Calculated properties

Formula, Symmetry, Method, Result, lab value
Sr₄OCl₆, "P6₃mc, no. 186", r2SCAN+rVV10 shifted to the HSE06 gap, static refractive index n(0) 1.74; electronic part of the relative permittivity (ε_el) 3.01; refractive index n (λ = 589 nm) 1.76; birefringence in the long-wavelength limit 0.006; birefringence at 589 nm 0.006; Abbe no. 49, -
SrAg(CO₃)₂, "C2/c, no. 15", r2SCAN shifted to the HSE06 gap, static refractive index n(0) 2.36; electronic part of the relative permittivity (ε_el) 5.59; birefringence in the long-wavelength limit 1.140; birefringence at 589 nm 1.357; photon energy at which the direct absorption coefficient reaches 1 μm⁻¹ 1.49 eV; computed absorption onset energy minus bandgap 0.10 eV, -
BaCaBe₂(BO₃)₂F₂, "P3̄c1, no. 165", r2SCAN shifted to the HSE06 gap, static refractive index n(0) 1.64; electronic part of the relative permittivity (ε_el) 2.67; refractive index n (λ = 589 nm) 1.65; birefringence in the long-wavelength limit 0.032; birefringence at 589 nm 0.033; Abbe no. 79, -
Na₉CeSi₄S₁₂, "C2, no. 5", r2SCAN shifted to the HSE06 gap, static refractive index n(0) 1.92; electronic part of the relative permittivity (ε_el) 3.68; refractive index n (λ = 589 nm) 1.96; birefringence in the long-wavelength limit 0.073; birefringence at 589 nm 0.079; Abbe no. 35, -
Mg(VO)₂(PO₄)₂, "C2, no. 5", r2SCAN+U shifted to the HSE06 gap, static refractive index n(0) 1.74; electronic part of the relative permittivity (ε_el) 3.03; refractive index n (λ = 589 nm) 1.76; birefringence in the long-wavelength limit 0.119; birefringence at 589 nm 0.125; Abbe no. 43, -
CaMnO₂, "P2₁/m, no. 11", r2SCAN+U shifted to the HSE06 gap, static refractive index n(0) 1.94; electronic part of the relative permittivity (ε_el) 3.78; refractive index n (λ = 589 nm) 1.98; birefringence in the long-wavelength limit 0.011; birefringence at 589 nm 0.013; Abbe no. 33, -
Cs₂B₂S₇, "C2/c, no. 15", r2SCAN+rVV10 shifted to the HSE06 gap, static refractive index n(0) 2.01; electronic part of the relative permittivity (ε_el) 4.06; refractive index n (λ = 589 nm) 2.08; birefringence in the long-wavelength limit 0.272; birefringence at 589 nm 0.313; Abbe no. 23, -
Ga₂TeSe₂, "Cc, no. 9", r2SCAN+rVV10 shifted to the HSE06 gap, static refractive index n(0) 2.90; electronic part of the relative permittivity (ε_el) 8.38; refractive index n (λ = 589 nm) 3.28; birefringence in the long-wavelength limit 0.188; birefringence at 589 nm 0.255; photon energy at which the direct absorption coefficient reaches 1 μm⁻¹ 1.25 eV, -
Cs₃Tl₂Cl₉, "R3̄c, no. 167", r2SCAN+rVV10 shifted to the HSE06 gap, static refractive index n(0) 1.85; electronic part of the relative permittivity (ε_el) 3.42; refractive index n (λ = 589 nm) 1.91; birefringence in the long-wavelength limit 0.043; birefringence at 589 nm 0.057; Abbe no. 18, -
beta-Pb₃(PO₄)₂, "R3̄m, no. 166", r2SCAN shifted to the HSE06 gap+SOC, static refractive index n(0) 2.09; electronic part of the relative permittivity (ε_el) 4.39; refractive index n (λ = 589 nm) 2.15; birefringence in the long-wavelength limit 0.021; birefringence at 589 nm 0.027; Abbe no. 26, Pb3(PO4)2 (C2/c): refractive index = 1.97
CsKZnH₄, "Cmcm, no. 63", r2SCAN shifted to the HSE06 gap, static refractive index n(0) 1.68; electronic part of the relative permittivity (ε_el) 2.82; refractive index n (λ = 589 nm) 1.72; birefringence in the long-wavelength limit 0.024; birefringence at 589 nm 0.031; Abbe no. 22, -
Mn₃Ga₂Br₈, "C2/m, no. 12", r2SCAN+U+rVV10 shifted to the HSE06 gap, static refractive index n(0) 2.04; electronic part of the relative permittivity (ε_el) 4.14; refractive index n (λ = 589 nm) 2.11; birefringence in the long-wavelength limit 0.059; birefringence at 589 nm 0.073; Abbe no. 18, -
K₂AcBiS₄, "P2/m, no. 10", r2SCAN shifted to the HSE06 gap+SOC, static refractive index n(0) 2.45; electronic part of the relative permittivity (ε_el) 6.01; refractive index n (λ = 589 nm) 2.74; birefringence in the long-wavelength limit 0.217; birefringence at 589 nm 0.352; photon energy at which the direct absorption coefficient reaches 1 μm⁻¹ 2.45 eV, -
SrLa2Te4, Imma, r2SCAN+rVV10 shifted to the HSE06 gap, static refractive index n(0) 2.61; electronic part of the relative permittivity (ε_el) 6.81; refractive index n (λ = 589 nm) 3.10; birefringence in the long-wavelength limit 0.066; birefringence at 589 nm 0.232; photon energy at which the direct absorption coefficient reaches 1 μm⁻¹ 2.19 eV, -
C13H16N2O3, P-1, r2SCAN+rVV10 shifted to the HSE06 gap, static refractive index n(0) 1.79; electronic part of the relative permittivity (ε_el) 3.19; refractive index n (λ = 589 nm) 1.84; birefringence in the long-wavelength limit 0.356; birefringence at 589 nm 0.418; Abbe no. 19, -
C14H18N2O4S, P-1, r2SCAN+rVV10 shifted to the HSE06 gap, static refractive index n(0) 1.75; electronic part of the relative permittivity (ε_el) 3.05; refractive index n (λ = 589 nm) 1.79; birefringence in the long-wavelength limit 0.219; birefringence at 589 nm 0.264; Abbe no. 23, -
Ag₃FeV₂O₈, "C2/c, no. 15", r2SCAN+U shifted to the HSE06 gap, static refractive index n(0) 2.29; electronic part of the relative permittivity (ε_el) 5.25; refractive index n (λ = 589 nm) 2.43; birefringence in the long-wavelength limit 0.062; birefringence at 589 nm 0.092; Abbe no. 11, -
USe₂Br₂, "P1̄, no. 2", r2SCAN+rVV10 shifted to the HSE06 gap, static refractive index n(0) 2.25; electronic part of the relative permittivity (ε_el) 5.05; refractive index n (λ = 589 nm) 2.41; birefringence in the long-wavelength limit 0.154; birefringence at 589 nm 0.199; photon energy at which the direct absorption coefficient reaches 1 μm⁻¹ 2.31 eV, -
EuTaO₄, "C2/c, no. 15", r2SCAN shifted to the HSE06 gap, static refractive index n(0) 2.02; electronic part of the relative permittivity (ε_el) 4.08; refractive index n (λ = 589 nm) 2.06; birefringence in the long-wavelength limit 0.064; birefringence at 589 nm 0.065; Abbe no. 27, -
Sr3C3Te, P-6m2, r2SCAN shifted to the HSE06 gap, static refractive index n(0) 2.35; electronic part of the relative permittivity (ε_el) 5.54; refractive index n (λ = 589 nm) 2.72; birefringence in the long-wavelength limit 0.517; birefringence at 589 nm 1.081; photon energy at which the direct absorption coefficient reaches 1 μm⁻¹ 2.36 eV, -
WTe₂, "P6̄m2, no. 187", r2SCAN+rVV10 shifted to the HSE06 gap, static refractive index n(0) 3.72; electronic part of the relative permittivity (ε_el) 13.9; refractive index n (λ = 589 nm) 4.46; birefringence in the long-wavelength limit 0.800; birefringence at 589 nm 1.172; photon energy at which the direct absorption coefficient reaches 1 μm⁻¹ 1.42 eV, -
K3SmTm2S6, C2/m, r2SCAN+rVV10 shifted to the HSE06 gap, static refractive index n(0) 2.16; electronic part of the relative permittivity (ε_el) 4.65; refractive index n (λ = 589 nm) 2.25; birefringence in the long-wavelength limit 0.103; birefringence at 589 nm 0.130; Abbe no. 16, -
BaSrNp₂O₆, "Cmmm, no. 65", r2SCAN shifted to the HSE06 gap, static refractive index n(0) 2.01; electronic part of the relative permittivity (ε_el) 4.04; refractive index n (λ = 589 nm) 2.06; birefringence in the long-wavelength limit 0.042; birefringence at 589 nm 0.056; Abbe no. 25, -
YBiSe3, R3m, r2SCAN+rVV10 shifted to the HSE06 gap, static refractive index n(0) 3.19; electronic part of the relative permittivity (ε_el) 10.1; refractive index n (λ = 589 nm) 3.93; birefringence in the long-wavelength limit 0.182; birefringence at 589 nm 0.498; photon energy at which the direct absorption coefficient reaches 1 μm⁻¹ 1.70 eV, -